Calculated properties

## a single Ge adatom on bare TaC(100)
r2SCAN+rVV10 results
distance to the nearest C atom (at the easiest hop's saddle): 2.34 Å
height above the clean surface's outermost atom (at the easiest hop's saddle): 1.81 Å
Bader charge (at the easiest hop's saddle): 0.05 e
magnitude of its Hirshfeld spin moment (at the easiest hop's saddle): 0.00 μB

## low-cristobalite SiO2(101) with 4.9 OCH3 per square nanometre, etch step (*O)3Si(OCH3) + HF(g) + HF(g) → (*O)2SiF(OCH3) + *OH + HF(g) (HF breaking the Si-O back bond, with a second HF as the proton's relay), in-plane cell area of 1.63 nm²
HSE06-D3(BJ)//r2SCAN+rVV10 results
lowest unoccupied level of the slab (after the step, with any gaseous product gone, relative to vacuum): -0.64 eV

## amorphous HfO2 with 6.7 OH per nm², surface O atom (bonded to 2 Hf, and to Hf of the adsorbate; 2.2 Å below the adsorbate-free surface's top heavy atom) beside the adsorbed product of the step O-H* + O-Hf(NMe2)3* → (O)2Hf(NMe2)2* + HNMe2 (earlier: Hf(NMe2)4 binds at O-H and loses NMe2 as HNMe2), coverage 0.84 per nm²
r2SCAN on r2SCAN+rVV10 geometries results
remark: one small patch, and a learned potential made the glass; the product may have lower forms
Bader charge of O (ground state): -1.28 e
Bader charge of O (with the core hole, counting its charge): -0.77 e

## wurtzite GaN (P63mc), As on N's site next to a vacancy of N, net spin 1 μB at charge +2 and 0 μB at charge +1
HSE06 results
remark: one charge is never the lowest (negative U); such values missed their lab check
relaxation energy (charge +2, from the geometry of charge +1): 0.61 eV
Huang Rhys factor (charge +2, from the geometry of charge +1): 24
effective phonon energy (charge +2, along the +2/+1 configuration coordinate): 20 meV
relaxation energy (charge +1, from the geometry of charge +2): 0.79 eV
Huang Rhys factor (charge +1, from the geometry of charge +2): 28
effective phonon energy (charge +1, along the +2/+1 configuration coordinate): 25 meV

## shorted Hf0.5Zr0.5O2-based FeCAP (Pca21 phase, (111) orientation) with Rh(111) electrodes, 6 cation planes thick, ordered alloy, fcc Rh strained to fit the film, abrupt single-domain model, polarization counted from cubic fluorite, with 1 O removed for each outermost cation at its top interface
PBEsol with a finer k-mesh on r2SCAN+rVV10 geometries results
remark: not checked against measurements
energy difference between the polarities (polarized up minus down): 0.39 J/m²

## Si2Cl6 on Ni/Si-terminated NiSi(111) with preadsorbed Cp (1.9 nm⁻²), A = 1.54 nm²
rev-vdW-DF2 results
Cl-Si bond length within the adsorbate: 2.05 Å
Si-Si bond length within the adsorbate: 2.37 Å

## gallium zinc oxide (amorphous, 5 Ga per 1 Zn), O atom (of a hydroxyl; neighbours Ga at 1.92 Å (which has 5 O), Ga at 1.95 Å (4 O); H at 0.989 Å; 0.99 Å from the defect) at interstitial H (charge +1; as a hydroxyl; nearest metals Ga at 2.4 Å, Ga at 2.4 Å, Ga at 2.4 Å, Ga at 2.5 Å and Ga at 2.9 Å)
LAK with a full core hole on r2SCAN geometries results
remark: such values missed their lab check; a learned potential made the glass
shift of the onset of the O K-edge absorption (relative to the same atom without the defect): 2.05 eV
shift of the centroid of the O K-edge absorption (relative to the same atom without the defect): 0.77 eV

## hydrogenated amorphous silicon, with 10% H (modelled as H12Si108), reaction Si-H + HCl → Si-Cl + H2 of one molecule with one Si-H bond, at one 1.49 Å bond picked as typical, with the attacked Si bonded to 2 H and 2 Si, and the leaving H to 1 Si
rev-vdW-DF2 on r2SCAN+rVV10 geometries results
remark: not checked against measurements; a learned potential made the glass; some cells of the glass have a lower form
energy of the molecule beside the bond before it reacts (relative to the free gas and the empty glass): 1.38 eV

## aqueous conversion of [Ru(C2H7NO)(OH)(H2O)4]⁺ (octahedral, singlet, ligand bound by 1 amine N, protonated at alcohol O) to [Ru(C2H7NO)(OH)(H2O)3]⁺ (octahedral, singlet, ligand bound by 1 alcohol OH and 1 amine N, protonated at coordinated alcohol O), balanced by liquid water; ligand, in any protonation state: ethanolamine
LC-ωPBE-D3(BJ)/SMD//B3LYP-D4 with no outer waters results
remark: not checked against measurements
standard Gibbs energy change at 25 °C: -6.3 kJ/mol

## single Co adatom at a close-packed step on vicinal Rh(100)
transition-state theory on r2SCAN+rVV10 with PBEsol's prefactor results
remark: this method missed its lab check on barriers; the program warned about an electronic state; the slab's magnetism may be an artefact
rate per path of descending the step by a hop (25 °C): 3.1e-08 s⁻¹
rate per path of descending the step by a hop (100 °C): 0.00033 s⁻¹
rate per path of descending the step by a hop (250 °C): 13 s⁻¹
rate per path of descending the step by a hop (400 °C): 4700 s⁻¹

## a 5-layer stack of H-MoTe2 in AbA CaC BcB CaC AbA stacking, sites lettered from the bottom, anions in capitals
HSE06 on r2SCAN+rVV10 geometries results
remark: not checked against measurements
conduction band minimum relative to the vacuum above (at 0.60 of the way from Γ to K): -3.870 eV
share of the conduction band minimum on layer 1 from the bottom: 5 %
share of the conduction band minimum on layer 2 from the bottom: 23 %
share of the conduction band minimum on layer 3 from the bottom: 43 %
share of the conduction band minimum on layer 4 from the bottom: 23 %
share of the conduction band minimum on layer 5 from the bottom: 5 %

## Ge–Si bond cleavage in GeH2F-SiH3 (a cluster model of SiGe) by F⁻ in aqueous solution, 3 extra explicit H2O, [etchant] = 1 M, direct route, no adduct
PBE0-D3(BJ)/SMD//B3LYP-D4 results
remark: this method missed its lab check
Gibbs energy of the reactant complex relative to the separated reactants (25 °C): 38.0 kJ/mol
Gibbs energy of the first transition state relative to the separated reactants (Ge-F forms, Ge-O forms and Ge-Si breaks, 25 °C): 148.7 kJ/mol
Gibbs energy of the intermediate relative to the separated reactants (with the bond broken and a new group on the center, 25 °C): 137.8 kJ/mol
Gibbs energy of the second transition state relative to the separated reactants (H transfer, 25 °C): 135.8 kJ/mol
Gibbs energy of the product complex relative to the separated reactants (25 °C): 7.9 kJ/mol

## otherwise bare Si(001)-(2×1), reaction SiH2Cl* → SiHCl* + H* (decomposition of an adsorbed fragment; the group's H moves to a surface Si atom that is three or more bonds from its site, and its Si atom bonds to a surface Si atom that is two bonds from its site) at the two atoms of one dimer (Si-SiH2Cl and Si-Cl), surface supercell of 2.36 nm²
transition-state theory on rev-vdW-DF2//r2SCAN+rVV10 results
remark: r2SCAN+rVV10 missed its lab check on barriers; a bare dimer is flat rather than buckled in some state; a spin crossing wasn't calculated; may be too high, as neighbouring dimers tilt alike at a saddle; the reference surface relaxed to a lower form
log10 of the rate constant of crossing the barrier in s⁻¹ (400 °C): 5.2

## a shorted capacitor of polar (Pca21) Hf0.5Zr0.5O2 (001) between Ta-ended TaN(111) electrodes, 10 cation planes thick, ordered alloy, rock-salt TaN strained to fit the film, abrupt single-domain model, polarization counted from cubic fluorite
PBEsol with a finer k-mesh on r2SCAN+rVV10 geometries results
remark: the same calculation in r2SCAN+rVV10 missed its lab check; an electrode reconstructed; includes any change in the interface's bonding
change in the electron barrier on polarization switching (pointing away from the electrode minus toward it): -0.73 eV

## an extra W atom in amorphous Si3N4, charge +4, Fermi level at mid-gap, mean over cells' lowest sites
PBEsol on r2SCAN geometries results
remark: not checked against measurements; a learned potential made the glass; the guest binds to a flaw of the glass in some cells; the glass settled further in some cells
solution energy (against bulk W): 6.24 eV
solution energy (against a free W atom): -2.90 eV

## 4H-SiC (P63mc), Be on Si's site next to Be on Si's site, in its lowest form at each charge
HSE06 results
remark: not checked against measurements
transition level above the valence band top at a hydrostatic volume change of -1.5% (0/-1): 0.317 eV
transition level above the valence band top at a hydrostatic volume change of +1.5% (0/-1): 0.306 eV
transition level above the valence band top at -1% strain under uniaxial stress along [100] in the most favourable orientation (0/-1): 0.264 eV
transition level above the valence band top at +1% strain under uniaxial stress along [100] in the most favourable orientation (0/-1): 0.274 eV

## In2O3 (amorphous), O atom (bonded to 4 In; 3.25 Å from the defect) at two interstitial H from a split H2 (charge 0; as one H on metal and a hydroxyl; the metals nearest to either H are In at 1.9 Å, In at 2.1 Å, In at 2.6 Å, In at 2.6 Å and In at 3.1 Å)
LAK on r2SCAN geometries results
remark: such values missed their lab check; a learned potential made the glass; includes a lasting rearrangement of the glass
quadrupole coupling C_Q of ¹⁷O: -2.09 MHz

## TS for gas-phase activation of GeH4 by PtCl2(CO)2 via oxidative addition to form PtH(GeH3)Cl2(CO)2, singlet reaction channel
ωB97X-D3(BJ) results
Ge-H distance (breaking bond): 1.68 Å
Ge-H Mayer bond order (breaking bond): 0.66
Pt-Ge distance (forming bond): 2.71 Å
Pt-Ge Mayer bond order (forming bond): 0.29
Pt-H distance (forming bond): 1.77 Å
Pt-H Mayer bond order (forming bond): 0.27

## encounter complex of InCl3 and CH3C(O)OH in the gas-phase protolysis yielding In(CH3C(O)O)Cl2 and HCl, spin multiplicity 1
PW6B95-D3(BJ)//ωB97X-D3(BJ) results
remark: not checked against measurements
enthalpy at 298 K relative to the separated reactants: -99.9 kJ/mol

## Co(CH2CHCH2)(CO)3(ads) on (Co,Si)-terminated CoSi(100) (Si precoverage = 14.1 atoms/nm²), A = 1.56 nm²
rev-vdW-DF2 results
remark: this method missed its lab check on clean surfaces; the surface itself rearranges; an adsorbed state may be short-lived
change in adsorption energy from the clean surface (positive if weaker): 1.08 eV

## SiHI2 adsorbate on the Si termination of NbSi2(10-12) with an existing CH3 adlayer (7.8 CH3 nm⁻²), A = 1.53 nm²
RPBE//rev-vdW-DF2 results
remark: the same calculation in rev-vdW-DF2 missed its lab check on clean surfaces; the surface itself rearranges; the layer rearranges into a higher form than its reference, and a lower one may exist; an adsorbate has partly split; an adsorbed state may be short-lived; may include a further rebuilding of the surface
change in adsorption energy from the clean surface (positive if weaker): 1.60 eV

## baddeleyite (O2Zr), (Ga(Zr) + C(O)) complex, charge +2, spin 1/2, on the O site with 3 Zr at a mean 2.09 Å, about C1 symmetry, nucleus: Zr with 6 O at 2.02 to 2.28 Å and 1 C at 2.68 Å, 2.68 Å from the atom with the most spin
HSE06 results
remark: the isotropic part lacks core polarization
axial ⁹¹Zr hyperfine coupling b (A∥ = a + 2b): -8.31 MHz

## surface reaction AlH2(acac)(ads) → AlH2(ads) + acac(ads) on Al/Ru-terminated RuAl(110), acac: acetylacetonate
r2SCAN+rVV10//rev-vdW-DF2 results
remark: this method puts whole depositions too far uphill; the slab's lower magnetic state isn't used
reaction energy (each species adsorbed separately): 1.15 eV

## initially bare Mo(100), then modified (added F: 7.6 per nm²), recoil ejection of MoF from the surface, kick along the outward normal to the group MoF as a whole with ligands that it shared with its neighbours, which has 9 Mo-Mo, 1 Mo-F and 1 F-Mo bonds to the surface and whose Mo lies 1.52 Å below the highest atom, 0.79 nm² cell at 0 K, one trajectory after a recoil of 8.575 eV
r2SCAN molecular dynamics results
rise of the MoF (at 15.12 fs): 0.55 Å
rise of the MoF (at 32.21 fs): 1.06 Å
rise of the MoF (at 51.55 fs): 1.54 Å
rise of the MoF (at 74.42 fs): 2.04 Å
rise of the MoF (at 100.57 fs): 2.53 Å
rise of the MoF (at 129.99 fs): 3.02 Å

## rutile (O2Ti), (V(Ti) + F(O)) complex, charge -3, atom: O with 2 Ti at 1.81 to 1.82 Å, 2.0 Å from the defect
r2SCAN ΔSCF results
remark: such values missed their lab check
core-level O 1s binding-energy shift (relative to the perfect crystal): -0.24 eV
initial-state part of the O 1s shift (relative to the perfect crystal): -0.12 eV
final-state (screening) part of the O 1s shift (relative to the perfect crystal): -0.12 eV

## bare, unpassivated (111) Cu2O, Si atom (bonded to N and 3 C) of intact adsorbed SiMe3(NMe2), adsorbate coverage of 0.81 per nm²
r2SCAN ΔSCF on r2SCAN+rVV10 geometries results
remark: its lab check passed, but had no case like this; another termination may be more stable; the surface is metastable, as it has a lower form
core-level Si 2p3/2 binding energy (from the vacuum level of the adsorbate-free surface, calibrated to one measured line): 106.31 eV

## InP (F-43m), ordered alloy with Al on 1 of 8 In sites, neutral In7AlP8 cell of symmetry F-43m, in shear on (111) along [11-2], other stresses relaxed
r²SCAN results
strain normal to the plane (at 1.4% shear strain): 0.0 %
strain normal to the plane (at 3.5% shear strain): 0.0 %
strain normal to the plane (at 7% shear strain): 0.0 %
strain normal to the plane (at 10.5% shear strain): 0.0 %
strain normal to the plane (at 14% shear strain): -0.1 %
strain normal to the plane (at 17.5% shear strain): -0.2 %

## Mg on Hf's site in a stack of monoclinic HfO2(010) between TiN(001) electrodes with 7.5 more O per nm², in m-HfO2, 3.1 Å from the outermost atomic plane of the electrode at interface 1, coordinated by 7 O, 9.4×10¹³ cm⁻²
r²SCAN results
remark: one site in one model; includes a wider rearrangement of the stack; only its sign was checked against measurements
shift of the electron barrier (positive if the effective work function rises): 0.31 eV

## interstitial H near the interface of Si3N4 on the polar faces of Al0.25Ga0.75N, 2.0 Å into the amorphous Si3N4 from interface 2, the N face, (000-1), of Al0.25Ga0.75N against Si3N4, bonded to 1 N at charge +1, bonded to 1 N at charge -1
r²SCAN results
remark: one site in one model; includes a wider rearrangement of the stack; the defect moves or rebonds away from this site; the H stays a proton, with its electrons on the stack's own atoms; not converged with the cell's size; the same calculation in HSE06 missed its lab check
effective correlation energy U (charge 0): -2.23 eV

## the reaction NH3* → NH2* + H* on Ir(211) precovered with 1.6 (Cp) per nm², 1.82 nm² cell
r2SCAN+rVV10//rev-vdW-DF2 results
remark: the same calculation in rev-vdW-DF2 missed its lab check on clean surfaces' barriers; the clean surface's cell may differ in width
energy of the transition state less that on the clean surface, both relative to the gas: 0.44 eV

## 4H-SiC:Be (P63mc, [Be] = 3.0×10²¹ cm⁻³, 6.25% of C sites), neutral impurity under periodic boundary conditions, cubic-like (k) site surrounded by 4 Si, site-symmetry group 3m, cell held at the undoped r2SCAN lattice, without spin-orbit coupling
HSE06 on r2SCAN geometries results
remark: not checked against measurements; another form is close in energy, and other methods may prefer it; the valence band edge is ill-defined
calculated mean energy of the third-lowest majority-spin impurity band in the gap (above the valence band edge): 1.85 eV
calculated bottom of the third-lowest majority-spin impurity band in the gap (above the valence band edge): 0.78 eV
calculated top of the third-lowest majority-spin impurity band in the gap (above the valence band edge): 2.64 eV
filling of the third-lowest majority-spin impurity band in the gap: 22 %
share on Be of the third-lowest majority-spin impurity band in the gap: 31 %
share on Be's neighbors of the third-lowest majority-spin impurity band in the gap: 36 %

## zircon (O4SiZr), (Y(Zr) + Y(Zr)) complex, charge -1, spin 1/2, about Cs symmetry, nucleus: Y with 8 O at 2.17 to 2.39 Å, part of the defect, 2.34 Å from the atom with the most spin
PBEsol on HSE06 geometries results
remark: the isotropic part lacks core polarization
isotropic ⁸⁹Y hyperfine coupling a: 2.41 MHz
axial ⁸⁹Y hyperfine coupling b (A∥ = a + 2b): 0.05 MHz